Cu3AsS4 (space group I-42m), +3% uniaxial strain along [100] | DFT (PBEsol) (remark: without LO-TO splitting) | top optical phonon: 323 cm⁻¹
AlRbS2 (space group C2/c, monoclinic) | r2SCAN meta-GGA | mean distance from Rb to its 8 nearest neighbours: 3.586 Å